Simulation summary

SrGaBi2 [P4/mmm] by LDA → average volume per atom 28 Å³/atom